gas-phase reaction ZrF3Cl → ZrF2Cl + F; a collision-limit estimate on PBE0-D3(BJ) (remark: not checked against measurements); log10 of an upper bound on the high-pressure rate constant in s⁻¹ (200 °C) -52.2; log10 of an upper bound on the high-pressure rate constant in s⁻¹ (300 °C) -40.1; log10 of an upper bound on the high-pressure rate constant in s⁻¹ (400 °C) -31.6
gas-phase reaction Co(hfac)2 → Co(hfac) + hfac, hfac: hexafluoroacetylacetonato; a collision-limit estimate on r2SCAN-D4//PBE0-D3(BJ) (remark: not checked against measurements); log10 of an upper bound on the high-pressure rate constant in s⁻¹ (200 °C) -27.6; log10 of an upper bound on the high-pressure rate constant in s⁻¹ (300 °C) -19.0; log10 of an upper bound on the high-pressure rate constant in s⁻¹ (400 °C) -13.0
the gas-phase reaction WCl(OiPr)5 → WCl(OiPr)4 + OiPr; a collision-limit estimate on ωB97M(2)//PBE0-D3(BJ) (remark: not checked against measurements); log10 of an upper bound on the high-pressure rate constant in s⁻¹ (200 °C) -15.5; log10 of an upper bound on the high-pressure rate constant in s⁻¹ (300 °C) -9.1; log10 of an upper bound on the high-pressure rate constant in s⁻¹ (400 °C) -4.6
gas-phase reaction Cd(NMe2)2 → Cd(NMe2) + NMe2; a collision-limit estimate on ωB97M-V//PBE0-D3(BJ) (remark: not checked against measurements); log10 of an upper bound on the high-pressure rate constant in s⁻¹ (200 °C) -4.4; log10 of an upper bound on the high-pressure rate constant in s⁻¹ (300 °C) -0.1; log10 of an upper bound on the high-pressure rate constant in s⁻¹ (400 °C) 2.9
gas-phase reaction GeCl3(NEtMe) → GeCl2(NEtMe) + Cl; a collision-limit estimate on r2SCAN-D4//PBE0-D3(BJ) (remark: not checked against measurements); log10 of an upper bound on the high-pressure rate constant in s⁻¹ (200 °C) -21.2; log10 of an upper bound on the high-pressure rate constant in s⁻¹ (300 °C) -14.5; log10 of an upper bound on the high-pressure rate constant in s⁻¹ (400 °C) -9.8
the gas-phase reaction BCl2(NH2) → BCl2 + NH2; a collision-limit estimate on PBE0-D3(BJ) (remark: not checked against measurements); log10 of an upper bound on the high-pressure rate constant in s⁻¹ (200 °C) -42.2; log10 of an upper bound on the high-pressure rate constant in s⁻¹ (300 °C) -31.5; log10 of an upper bound on the high-pressure rate constant in s⁻¹ (400 °C) -24.1
gas-phase reaction Ag(nacnac) → Ag + nacnac, nacnac: N,N'-dimethyl-2,4-pentanediiminato; a collision-limit estimate on ωB97M-V//PBE0-D3(BJ) (remark: not checked against measurements); log10 of an upper bound on the high-pressure rate constant in s⁻¹ (200 °C) -6.4; log10 of an upper bound on the high-pressure rate constant in s⁻¹ (300 °C) -2.2; log10 of an upper bound on the high-pressure rate constant in s⁻¹ (400 °C) 0.7
gas-phase reaction PCl2(OiPr) → PCl2 + OiPr; a collision-limit estimate on ωB97M(2)//PBE0-D3(BJ) (remark: not checked against measurements); log10 of an upper bound on the high-pressure rate constant in s⁻¹ (200 °C) -22.1; log10 of an upper bound on the high-pressure rate constant in s⁻¹ (300 °C) -14.8; log10 of an upper bound on the high-pressure rate constant in s⁻¹ (400 °C) -9.6
gas-phase reaction SnMe3(NC4H8) → SnMe3 + NC4H8, NC4H8: pyrrolidino; a collision-limit estimate on CCSD(T)//PBE0-D3(BJ) (remark: not checked against measurements); log10 of an upper bound on the high-pressure rate constant in s⁻¹ (200 °C) -10.6; log10 of an upper bound on the high-pressure rate constant in s⁻¹ (300 °C) -5.3; log10 of an upper bound on the high-pressure rate constant in s⁻¹ (400 °C) -1.6
the gas-phase reaction BMe2(SiMe3) → BMe2 + SiMe3; a collision-limit estimate on ωB97M-V//PBE0-D3(BJ) (remark: not checked against measurements); log10 of an upper bound on the high-pressure rate constant in s⁻¹ (200 °C) -21.0; log10 of an upper bound on the high-pressure rate constant in s⁻¹ (300 °C) -14.1; log10 of an upper bound on the high-pressure rate constant in s⁻¹ (400 °C) -9.2
gas-phase reaction Ti(C5Me5)(OH)3 → Ti(C5Me5)(OH)2 + OH; a collision-limit estimate on r2SCAN-D4//PBE0-D3(BJ) (remark: not checked against measurements); log10 of an upper bound on the high-pressure rate constant in s⁻¹ (200 °C) -27.9; log10 of an upper bound on the high-pressure rate constant in s⁻¹ (300 °C) -19.8; log10 of an upper bound on the high-pressure rate constant in s⁻¹ (400 °C) -14.1
gas-phase reaction SnCl(NMe2)3 → Sn(NMe2)3 + Cl; a collision-limit estimate on r2SCAN-D4//PBE0-D3(BJ) (remark: not checked against measurements); log10 of an upper bound on the high-pressure rate constant in s⁻¹ (200 °C) -21.0; log10 of an upper bound on the high-pressure rate constant in s⁻¹ (300 °C) -14.3; log10 of an upper bound on the high-pressure rate constant in s⁻¹ (400 °C) -9.6
gas-phase reaction Sr(acac)2 → Sr(acac) + acac, acac: acetylacetonato; a collision-limit estimate on ωB97M(2)//PBE0-D3(BJ) (remark: not checked against measurements); log10 of an upper bound on the high-pressure rate constant in s⁻¹ (200 °C) -33.1; log10 of an upper bound on the high-pressure rate constant in s⁻¹ (300 °C) -23.7; log10 of an upper bound on the high-pressure rate constant in s⁻¹ (400 °C) -17.1
gas-phase reaction Hf(NMe2)3(OSiH3) → Hf(NMe2)2(OSiH3) + NMe2; a collision-limit estimate on r2SCAN-D4//PBE0-D3(BJ) (remark: not checked against measurements); log10 of an upper bound on the high-pressure rate constant in s⁻¹ (200 °C) -19.9; log10 of an upper bound on the high-pressure rate constant in s⁻¹ (300 °C) -12.9; log10 of an upper bound on the high-pressure rate constant in s⁻¹ (400 °C) -8.0
gas-phase reaction InCl3(PH3) → InCl3 + PH3; a collision-limit estimate on r2SCAN-D4//PBE0-D3(BJ) (remark: not checked against measurements); log10 of an upper bound on the high-pressure rate constant in s⁻¹ (200 °C) 9.2; log10 of an upper bound on the high-pressure rate constant in s⁻¹ (300 °C) 10.5; log10 of an upper bound on the high-pressure rate constant in s⁻¹ (400 °C) 11.5
gas-phase reaction ZnMe2(NH3) → ZnMe2 + NH3; a collision-limit estimate on PBE0-D3(BJ) (remark: not checked against measurements); log10 of an upper bound on the high-pressure rate constant in s⁻¹ (200 °C) 12.3; log10 of an upper bound on the high-pressure rate constant in s⁻¹ (300 °C) 12.7; log10 of an upper bound on the high-pressure rate constant in s⁻¹ (400 °C) 13.1
gas-phase reaction Ru(chd)(CO)3 → Ru(chd)(CO)2 + CO, chd: 1,3-cyclohexadiene; a collision-limit estimate on ωB97M-V//PBE0-D3(BJ) (remark: not checked against measurements); log10 of an upper bound on the high-pressure rate constant in s⁻¹ (200 °C) 1.0; log10 of an upper bound on the high-pressure rate constant in s⁻¹ (300 °C) 4.0; log10 of an upper bound on the high-pressure rate constant in s⁻¹ (400 °C) 6.1
gas-phase reaction Fe(C6H6)(chd) → Fe(chd) + C6H6, chd: 1,3-cyclohexadiene; a collision-limit estimate on ωB97M-V//PBE0-D3(BJ) (remark: not checked against measurements; unsure, as CCSD(T) disagrees); log10 of an upper bound on the high-pressure rate constant in s⁻¹ (200 °C) -2.5; log10 of an upper bound on the high-pressure rate constant in s⁻¹ (300 °C) 1.5; log10 of an upper bound on the high-pressure rate constant in s⁻¹ (400 °C) 4.3
the gas-phase reaction Cu(acac)(py) → Cu(acac) + pyridine, acac: acetylacetonato, py: pyridine; a collision-limit estimate on PBE0-D3(BJ) (remark: not checked against measurements); log10 of an upper bound on the high-pressure rate constant in s⁻¹ (200 °C) 3.8; log10 of an upper bound on the high-pressure rate constant in s⁻¹ (300 °C) 6.4; log10 of an upper bound on the high-pressure rate constant in s⁻¹ (400 °C) 8.2
gas-phase reaction AlCl3(OH2) → AlCl3 + H2O; a collision-limit estimate on ωB97M-V//PBE0-D3(BJ) (remark: not checked against measurements); log10 of an upper bound on the high-pressure rate constant in s⁻¹ (200 °C) 4.4; log10 of an upper bound on the high-pressure rate constant in s⁻¹ (300 °C) 6.5; log10 of an upper bound on the high-pressure rate constant in s⁻¹ (400 °C) 7.9
gas-phase reaction Ti(NHMe)(OMe)3 → Ti(OMe)3 + NHMe; a collision-limit estimate on CCSD(T)//PBE0-D3(BJ) (remark: not checked against measurements); log10 of an upper bound on the high-pressure rate constant in s⁻¹ (200 °C) -14.7; log10 of an upper bound on the high-pressure rate constant in s⁻¹ (300 °C) -8.5; log10 of an upper bound on the high-pressure rate constant in s⁻¹ (400 °C) -4.2
gas-phase reaction AlMe(NMe2)2 → Al(NMe2)2 + Me; a collision-limit estimate on PBE0-D3(BJ) (remark: not checked against measurements); log10 of an upper bound on the high-pressure rate constant in s⁻¹ (200 °C) -19.5; log10 of an upper bound on the high-pressure rate constant in s⁻¹ (300 °C) -13.0; log10 of an upper bound on the high-pressure rate constant in s⁻¹ (400 °C) -8.4
gas-phase reaction GaBr3(NHMe2) → GaBr3 + HNMe2; a collision-limit estimate on PBE0-D3(BJ) (remark: not checked against measurements); log10 of an upper bound on the high-pressure rate constant in s⁻¹ (200 °C) 2.5; log10 of an upper bound on the high-pressure rate constant in s⁻¹ (300 °C) 5.3; log10 of an upper bound on the high-pressure rate constant in s⁻¹ (400 °C) 7.3
gas-phase reaction SnMe3(iPr) → SnMe3 + iPr; a collision-limit estimate on CCSD(T)//PBE0-D3(BJ) (remark: not checked against measurements); log10 of an upper bound on the high-pressure rate constant in s⁻¹ (200 °C) -9.9; log10 of an upper bound on the high-pressure rate constant in s⁻¹ (300 °C) -4.7; log10 of an upper bound on the high-pressure rate constant in s⁻¹ (400 °C) -1.1
the gas-phase reaction InCl2(SMe) → InCl2 + SMe; a collision-limit estimate on CCSD(T)//PBE0-D3(BJ) (remark: not checked against measurements); log10 of an upper bound on the high-pressure rate constant in s⁻¹ (200 °C) -11.6; log10 of an upper bound on the high-pressure rate constant in s⁻¹ (300 °C) -6.3; log10 of an upper bound on the high-pressure rate constant in s⁻¹ (400 °C) -2.6
gas-phase reaction Hf(NHMe)4 → Hf(NHMe)3 + NHMe; a collision-limit estimate on r2SCAN-D4//PBE0-D3(BJ) (remark: not checked against measurements); log10 of an upper bound on the high-pressure rate constant in s⁻¹ (200 °C) -22.9; log10 of an upper bound on the high-pressure rate constant in s⁻¹ (300 °C) -15.6; log10 of an upper bound on the high-pressure rate constant in s⁻¹ (400 °C) -10.5
gas-phase reaction Co(CO)2(NO)(N2) → Co(CO)2(NO) + N2; a collision-limit estimate on ωB97M(2)//PBE0-D3(BJ) (remark: not checked against measurements; the functionals disagree widely); log10 of an upper bound on the high-pressure rate constant in s⁻¹ (200 °C) 4.7; log10 of an upper bound on the high-pressure rate constant in s⁻¹ (300 °C) 6.9; log10 of an upper bound on the high-pressure rate constant in s⁻¹ (400 °C) 8.5
the gas-phase reaction AuCl(NH3) → AuCl + NH3; a collision-limit estimate on r2SCAN-D4//PBE0-D3(BJ) (remark: not checked against measurements); log10 of an upper bound on the high-pressure rate constant in s⁻¹ (200 °C) -4.5; log10 of an upper bound on the high-pressure rate constant in s⁻¹ (300 °C) -0.7; log10 of an upper bound on the high-pressure rate constant in s⁻¹ (400 °C) 2.0
gas-phase reaction TaF2 → TaF + F; a collision-limit estimate on PBE0-D3(BJ) (remark: not checked against measurements; a ground state's spin is unsure; spin-orbit coupling is treated only roughly); log10 of an upper bound on the high-pressure rate constant in s⁻¹ (200 °C) -57.1; log10 of an upper bound on the high-pressure rate constant in s⁻¹ (300 °C) -44.3; log10 of an upper bound on the high-pressure rate constant in s⁻¹ (400 °C) -35.4
gas-phase reaction Ge(EtCp)2 → Ge(EtCp) + EtCp; a collision-limit estimate on ωB97M(2)//PBE0-D3(BJ) (remark: not checked against measurements); log10 of an upper bound on the high-pressure rate constant in s⁻¹ (200 °C) -9.9; log10 of an upper bound on the high-pressure rate constant in s⁻¹ (300 °C) -4.5; log10 of an upper bound on the high-pressure rate constant in s⁻¹ (400 °C) -0.7
gas-phase reaction B(SiMe3)3 → B(SiMe3)2 + SiMe3; a collision-limit estimate on r2SCAN-D4//PBE0-D3(BJ) (remark: not checked against measurements); log10 of an upper bound on the high-pressure rate constant in s⁻¹ (200 °C) -14.4; log10 of an upper bound on the high-pressure rate constant in s⁻¹ (300 °C) -8.3; log10 of an upper bound on the high-pressure rate constant in s⁻¹ (400 °C) -3.9
gas-phase reaction HfCl4(SMe2) → HfCl4 + Me2S; a collision-limit estimate on PBE0-D3(BJ) (remark: not checked against measurements); log10 of an upper bound on the high-pressure rate constant in s⁻¹ (200 °C) 9.4; log10 of an upper bound on the high-pressure rate constant in s⁻¹ (300 °C) 10.8; log10 of an upper bound on the high-pressure rate constant in s⁻¹ (400 °C) 11.9